First-principles data

When Zn on Y's site in cubic Y2O3 (Ia-3) (on the Y site with 6 O neighbours at a mean 2.28 Å, net spin 1 μB at charge 0 and 0 μB at charge -1) is calculated with HISS (remark: the same atoms are lower as another defect; such values missed their lab check), the emission FWHM at 0 K for electron capture in charge state 0 is 0.56 eV.